DFT results

At the r2SCAN+rVV10 level, the etch step (*O)2SiF2 + HF(g) + H2O(g) → (*O)SiF3 + *OH + H2O(g) (HF breaking the Si-O back bond, with H2O as the proton's relay; once the site has reacted with 1 HF) on amorphous SiO2 with a surface concentration of 1.4 free –OH sites/nm² (1.45 nm² slab cell, reaction at the Si with starting bonds of 1.58 and 1.58 Å to F and 1.59 and 1.61 Å to O, of which the 1.61 Å one is cleaved) (remark: this method missed its lab check on barriers; one patch of a glass that a learned potential made; one site of one small amorphous model; the surface is metastable, as it has a lower form) shows a reaction barrier measured from the adsorbed initial state of 0.97 eV, an E(TS) − E(separated reactants) of -0.37 eV and an E(TS) − E(adsorbed products) of 1.13 eV.